Computed values

DD-PBE0 on HSE06 geometries predicts that a Cu-on-Al substitution (CuAl) in alpha-alumina (space group R3̄c, rhombohedral) (q = 0, S = 1, approximate C3 symmetry) has a net spin on all the Al atoms of 0.00 electrons, a net spin on all the Cu atoms of 1.13 electrons and a net spin on all the O atoms of 0.87 electrons.